Simulation summary

Nb2Cu in P63/mmc, #194 (P = 10 GPa) was studied in mBEEF, where its mean atomic volume equals 15 Å³ per atom.